DFT results

Crystal, System, Theory, Remark, Energy change on dissociation at 0 K [eV]
the gas-phase dissociation MgH(tBu)⁻ → Mg(tBu)⁻ + H, -, ωB97M-V//ωB97X-D3(BJ), not checked against measurements, 2.07
SiH3⁻ loss from Si(SiH3)Cl2⁻ to form SiCl2 in the gas phase, -, ωB97M-V//ωB97X-D3(BJ), not checked against measurements, 2.51
H⁻ + GeI2 dissociation channel of isolated GeHI2⁻, -, ωB97M-V//ωB97X-D3(BJ), not checked against measurements, 3.98
breakup of free FSO3H⁻ (a cluster of weakly interacting fragments) into the SO2F⁻ anion and neutral OH, parent molecule: fluorosulfonic acid, ωB97M-V//ωB97X-D3(BJ), not checked against measurements, 2.11